compound, space group, system, expt., theory, remark, m_e* [m₀]
CaCdPF, P4/nmm, -, -, GLLB-SC, -, 0.30
ordered Hf₀.₂₅Ti₀.₇₅O₂, #65, -1.5% equibiaxial strain in (100), -, DFT (r2SCAN), -, 0.86
GaBN₂, #189, under an applied pressure of 1 GPa, -, r²SCAN+rVV10, -, 0.37
ordered Sc₀.₈In₀.₂N, #71, "+1.6% biaxial strain in (010), no Poisson relaxation", -, DFT-PBE, -, 0.33
RbOH, #63, -, -, TPSS, doubtful: it relaxed to a cell whose proportions differ from the given one's by over 8%, 0.52
CaB₂I₈, #164, -, -, PBEsol+D3(BJ), -, 0.39
WMo3Te8, Pmm2, -, -, rev-vdW-DF2, doubtful, 0.49
ordered Hf₀.₅Zr₀.₅Ge₀.₅Si₀.₅O₄, #82, "+2.25% strain along [100], no Poisson relaxation", -, DFT-PBE, doubtful, 1.52
SrPbHf₂O₆, #25, -, -, DFT-PBEsol, doubtful, 1.11
SiO₂, #74, +0.8% equibiaxial strain in (100), "SiO2 (amorphous): electron mass 0.5 m_e (film, tunnelling effective mass, thermally grown thin oxide, Fowler-Nordheim tunnelling)", DFT-PBE, -, 0.61
Pb₃Zr₂O₇, #139, -, -, revPBE, -, 0.43
LaYSc₂O₆, #164, -, -, DFT (r2SCAN), -, 0.96